r²SCAN gives orthorhombic MoP in Pnma a plasma energy ħω_p along a of 4.0 eV, a plasma energy ħω_p in the b direction of 3.6 eV and a plasma energy along the c axis of 2.6 eV.
GGA-PBEsol predicts that tetragonal MnCo₈ in I4/mmm has a majority-spin plasma energy of 4.5 eV, a λep for majority-spin carriers of 0.20, an electron–phonon transport coupling constant λtr for majority-spin carriers of 0.18, a ħω_p (minority spin) of 3.0 eV, a density of states at the Fermi energy in the minority spin channel of 0.94 per eV per atom and a minority-spin electron-phonon coupling constant λ of 0.80.
r²SCAN gives Ta2C in Pnnm a plasma energy ħω_p of 3.3 eV, an RMS Fermi speed of 0.51 ×10⁶ m/s, a density of states at the Fermi level for both spins of 0.23 per eV per atom, a λ of 0.22, a transport e-ph coupling strength (λtr) of 0.23 and an energy below which phonons contribute 50% of the transport coupling constant λtr of 19 meV.
PBEsol + SOC predicts that β-LiSn has a plasma energy ħω_p of 4.7 eV, an RMS Fermi speed of 0.86 ×10⁶ m/s, a density of states at the Fermi level for both spins of 0.23 per eV per atom, a λ of 0.41, a transport e-ph coupling strength (λtr) of 0.40 and an energy below which phonons contribute 50% of the transport coupling constant λtr of 9.2 meV.
r²SCAN gives tetragonal Sc₃Rh₅B₂ in P4/mbm a plasma energy ħω_p of 3.7 eV, an RMS Fermi speed of 0.45 ×10⁶ m/s, a density of states at the Fermi level for both spins of 0.37 per eV per atom, a λ of 0.23, a transport e-ph coupling strength (λtr) of 0.23 and an energy below which phonons contribute 50% of the transport coupling constant λtr of 20 meV.
r²SCAN predicts that Ni3Sn-type LaAl3 in P63/mmc has a plasma energy ħω_p along a of 2.7 eV and a plasma energy along the c axis of 4.8 eV.
r²SCAN gives orthorhombic Y₃MgIn₂ in Cmmm a plasma energy ħω_p along a of 3.3 eV, a plasma energy ħω_p in the b direction of 2.2 eV and a plasma energy along the c axis of 3.5 eV.
r²SCAN gives tetragonal CaRuAsF in P4/nmm a plasma energy ħω_p along a of 3.3 eV and a plasma energy along the c axis of 0.16 eV.
r²SCAN gives orthorhombic Ta₅Si in Cmmm a plasma energy ħω_p along a of 3.9 eV, a plasma energy ħω_p in the b direction of 3.2 eV and a plasma energy along the c axis of 4.2 eV.
r²SCAN gives tetragonal VSiAs in P4/nmm a plasma energy ħω_p of 1.9 eV, an RMS Fermi speed of 0.36 ×10⁶ m/s, a logarithmic average phonon frequency ω_log of 24 meV, a root-mean-square phonon energy ħω_2 weighted by electron–phonon coupling of 30 meV, a product λ⟨ω²⟩ of electron-phonon coupling strength and mean-square phonon energy of 89 meV² and an energy below which phonons contribute 50% of the EPC constant λ of 24 meV.
PBEsol + SOC gives C15 LuIr₂ a plasma energy ħω_p of 2.3 eV, an RMS Fermi speed of 0.20 ×10⁶ m/s, a density of states at the Fermi level for both spins of 0.84 per eV per atom, a λ of 0.55, a transport e-ph coupling strength (λtr) of 0.62 and an energy below which phonons contribute 50% of the transport coupling constant λtr of 12 meV.
r²SCAN predicts that orthorhombic YSc₄O in Cmcm has a plasma energy ħω_p along a of 2.0 eV, a plasma energy ħω_p in the b direction of 1.9 eV and a plasma energy along the c axis of 2.8 eV.
PBEsol + SOC predicts that AuCu3-type LaTl₃ has a plasma energy ħω_p of 4.6 eV, an RMS Fermi speed of 0.55 ×10⁶ m/s, a density of states at the Fermi level for both spins of 0.75 per eV per atom, a λ of 0.67, a transport e-ph coupling strength (λtr) of 0.71 and an energy below which phonons contribute 50% of the transport coupling constant λtr of 6.9 meV.
r²SCAN predicts that orthorhombic La₂Rh₂Au in Cmmm has a plasma energy ħω_p of 3.8 eV, an RMS Fermi speed of 0.51 ×10⁶ m/s, a density of states at the Fermi level for both spins of 0.51 per eV per atom, a λ of 0.66, a transport e-ph coupling strength (λtr) of 0.64 and an energy below which phonons contribute 50% of the transport coupling constant λtr of 6.1 meV.
PBEsol + SOC predicts that tetragonal WGe₂ in I4/mmm has a plasma energy ħω_p along a of 2.9 eV and a plasma energy along the c axis of 4.1 eV.
r²SCAN predicts that tetragonal Ti₃Mn₂Ag in P4/mmm has a plasma energy ħω_p of 3.5 eV, an RMS Fermi speed of 0.37 ×10⁶ m/s, a logarithmic average phonon frequency ω_log of 19 meV, a root-mean-square phonon energy ħω_2 weighted by electron–phonon coupling of 24 meV, a product λ⟨ω²⟩ of electron-phonon coupling strength and mean-square phonon energy of 180 meV² and an energy below which phonons contribute 50% of the EPC constant λ of 23 meV.
r²SCAN predicts that Cu6ZnGa in P-6m2 has a plasma energy ħω_p of 7.8 eV, an RMS Fermi speed of 1.01 ×10⁶ m/s, a logarithmic average phonon frequency ω_log of 16 meV, a root-mean-square phonon energy ħω_2 weighted by electron–phonon coupling of 18 meV, a product λ⟨ω²⟩ of electron-phonon coupling strength and mean-square phonon energy of 78 meV² and an energy below which phonons contribute 50% of the EPC constant λ of 16 meV.
r²SCAN gives trigonal Y₂PdPt₃Al₂ in P3m1 a plasma energy ħω_p of 4.6 eV, an RMS Fermi speed of 0.56 ×10⁶ m/s, a logarithmic average phonon frequency ω_log of 13 meV, a root-mean-square phonon energy ħω_2 weighted by electron–phonon coupling of 18 meV, a product λ⟨ω²⟩ of electron-phonon coupling strength and mean-square phonon energy of 110 meV² and an energy below which phonons contribute 50% of the EPC constant λ of 14 meV.
PBEsol + SOC predicts that tetragonal SrIrGe₃ in I4mm has a plasma energy ħω_p of 3.9 eV, an RMS Fermi speed of 0.59 ×10⁶ m/s, a density of states at the Fermi level for both spins of 0.33 per eV per atom, a λ of 0.40, a transport e-ph coupling strength (λtr) of 0.38 and an energy below which phonons contribute 50% of the transport coupling constant λtr of 14 meV.
PBEsol + SOC predicts that SrMg2Pt in Cmcm has a plasma energy ħω_p along a of 3.5 eV, a plasma energy ħω_p in the b direction of 3.0 eV and a plasma energy along the c axis of 4.5 eV.
r²SCAN gives cubic SrPtGe in P2₁3 a plasma energy ħω_p of 2.7 eV, an RMS Fermi speed of 0.61 ×10⁶ m/s, a logarithmic average phonon frequency ω_log of 11 meV, a root-mean-square phonon energy ħω_2 weighted by electron–phonon coupling of 15 meV, a product λ⟨ω²⟩ of electron-phonon coupling strength and mean-square phonon energy of 43 meV² and an energy below which phonons contribute 50% of the EPC constant λ of 12 meV.
r²SCAN predicts that hexagonal ThCu₂ in P6/mmm has a plasma energy ħω_p of 4.8 eV, an RMS Fermi speed of 0.52 ×10⁶ m/s, a density of states at the Fermi level for both spins of 0.61 per eV per atom, a λ of 0.48, a transport e-ph coupling strength (λtr) of 0.49 and an energy below which phonons contribute 50% of the transport coupling constant λtr of 10 meV.
PBEsol + SOC gives orthorhombic W₃Mo in Immm a plasma energy ħω_p along a of 7.1 eV, a plasma energy ħω_p in the b direction of 7.1 eV and a plasma energy along the c axis of 7.1 eV.
r²SCAN predicts that orthorhombic Sc₅As₄Se in Immm has a plasma energy ħω_p of 3.3 eV, an RMS Fermi speed of 0.65 ×10⁶ m/s, a logarithmic average phonon frequency ω_log of 24 meV, a root-mean-square phonon energy ħω_2 weighted by electron–phonon coupling of 26 meV, a product λ⟨ω²⟩ of electron-phonon coupling strength and mean-square phonon energy of 100 meV² and an energy below which phonons contribute 50% of the EPC constant λ of 28 meV.